Calculated properties

WAl5 [P6322], Ta substituting for W, 1 in 6 by HSE06 -> substitution energy -0.40 eV
InSnBi [F-43m, No. 216], point defect Mg_In, 1 out of 8 by r2SCAN -> substitution energy -0.02 eV